The (112̄0) surface plane of trigonal ordered HgSe₀.₅Te₀.₅ (#156) (d_slab = 6.6 Å) was studied in RPBE+D3(BJ), where its valence band maximum below the vacuum level equals 5.12 eV.
Within r²SCAN, the (110) surface plane of orthorhombic ZrGeTe₄ (#36) (d_slab = 7.7 Å) is found to have a valence band maximum below the vacuum level of 4.87 eV.